Computed values

Q: What does r2SCAN+rVV10 give for the reaction O-H* + SiH3(NSi2H6) → O-SiH3* + disilazane (first ligand exchange) on amorphous SiO$_2$ with a surface OH concentration of 4.1 per nm² (periodic surface cell, 1.45 nm²) (remark: one patch of a glass that a learned potential made)?
A: The q$_{Bader}$ of the reacting Si atom at the TS is 2.89 e and the q$_{Bader}$ of the reacting N atom at the TS is -2.12 e.

Task: estimate the r2SCAN+rVV10 result for the reaction [CH3O3S]* + HfCp(NMe2)3 → NMe2* + [CH3O3S]Hf(C5H5)(NMe2)2 (HfCp(NMe2)3 = (cyclopentadienyl)tris(dimethylamido)hafnium) at a full inhibitor layer of methanesulfonic acid (bound by MeSO3H + NH2* → CH3SO3* + NH3; 3.4 per nm²), less one molecule per cell, on amorphous Si$_3$N$_4$, surface groups: 4.3 NH$_2$/nm² + 4.3 NH/nm² (simulation cell cross-section 1.16 nm²) (remark: an unconfirmed saddle; one patch of a glass that a learned potential made; the slab has a lower form).
Answer: Bader partial charge on the reacting Si atom in the transition-state structure 3.11 e, Bader partial charge on the reacting O atom in the transition-state structure -1.54 e, Bader partial charge on the reacting Hf atom in the transition-state structure 2.40 e and Bader partial charge on the reacting N atom in the transition-state structure -1.22 e